crystal; space group; system; method; remark; Fermi-contact hyperfine coupling a for silicon-29 [MHz]; ²⁹Si anisotropic HFCC A_aniso (A∥ = A_iso + 2A_aniso) [MHz]
diamond cubic Si; Fd-3m; Ge on Si's site next to Se on Si's site, charge +1, spin 1/2, about C3v symmetry, nucleus: Si with 4 Si at 2.35 to 2.36 Å, 3.67 Å from the atom with the most spin, mean of 3 alike; hybrid DFT (HSE06); "probably depends on the cell's size; the isotropic part lacks core polarization"; -10.5; -0.62